DFT results

Within HSE06 on r2SCAN geometries, an O atom (bonded to 1 In, 1 Ga and 2 Zn at 1.94 to 2.27 Å) in amorphous InGaZnO4 of low density (5.53 g/cm³) (defect-free, quenched sample 4) (remark: such values missed their lab check; a learned potential made the glass) is found to have a ¹⁷O quadrupole coupling C_Q (eQV_zz/h) of -4.18 MHz.